Task: estimate the DFT-HSE06 result for Al2MgO6Si (No. 146).
Answer: heat of formation -2.96 eV atom⁻¹

Task: estimate the DFT-r2SCAN result for CMo2Os7 (No. 187).
Answer: heat of formation 0.02 eV atom⁻¹

Task: estimate the DFT-r2SCAN result for Hf2Pt3Zr3 (No. 193).
Answer: heat of formation -0.91 eV atom⁻¹

Task: estimate the rev-vdW-DF2 result for Sb6Te13 (R-3m).
Answer: heat of formation -0.06 eV atom⁻¹

Task: estimate the rev-vdW-DF2 result for SnGeS2 (Pmn21).
Answer: heat of formation -0.43 eV atom⁻¹

Task: estimate the DFT-r2SCAN result for Sc8O7N (Fm-3m).
Answer: heat of formation -3.04 eV atom⁻¹

Q: What does r²SCANh give for Bi2O6Sr3 (No. 161)?
A: The heat of formation is -2.10 eV atom⁻¹.

Task: estimate the DFT-r2SCAN result for HfO5Sc2 (No. 63).
Answer: heat of formation -3.84 eV atom⁻¹

Q: What does DFT-r2SCAN give for BaCaMgN4W (No. 11)?
A: The heat of formation is -1.14 eV atom⁻¹.

Q: What does r²SCAN+U give for InMnO6Rb6 (No. 10)?
A: The heat of formation is -1.56 eV atom⁻¹.

Task: estimate the DFT-r2SCAN result for NiO9Ti2Zn3 (No. 158).
Answer: heat of formation -2.10 eV atom⁻¹

Task: estimate the DFT-r2SCAN result for Bi2Cs3NbO12V2 (No. 9).
Answer: heat of formation -2.27 eV atom⁻¹